compound & system & method & potential energy change ΔV at 136.81 fs along the trajectory [eV] \\
\hline
reconstructed bare m-HfO$_{2}$ (001), with O swapped for 2 Br at 0.9 nm⁻² & recoil ejection of Br from the surface, individual trajectory of bromine recoiling perpendicularly outward from 0.69 Å below the slab's highest atom, initial kinetic energy 6.328 eV, 3 Br–Hf bonds to the surface, 0 K, 1.06 nm² cell & r²SCAN molecular dynamics & 5.08 \\